Simulation summary

formula; space group; system; functional; result
Pb₇Sn₂Si; Cm; external pressure of 2 GPa; PBEsol; volume per atom 35 Å³/atom
Pt3ZrTeSe7; P3m1; -; rev-vdW-DF2; formation energy -0.6 eV per atom
Ru₃WCu₂Ti₂; P4mm; -; SevenNet-0 (machine-learned potential); B0 212 GPa
Mg₂SiGeO₆; P1; -1.5% uniaxial deformation along [001]; HSE06@PBE; calculated VBM–CBM gap 2.5 eV
Ca2HfNb3Ir4; C222; -; r²SCAN; volume per atom 21 Å³/atom
Mg2Al2Se5; P-3m1; at 3 GPa; SCAN+rVV10; direction-averaged hole mass mh (harmonic mean) 0.668 m_e
FeSbSe; P21/c; -2.4% biaxial strain in the (001) plane; OFR2; calculated VBM–CBM gap 0.6 eV
Zn₃Pb₃S₂Se₄; Cm; -; PBEsol; electron effective mass 0.43 m_e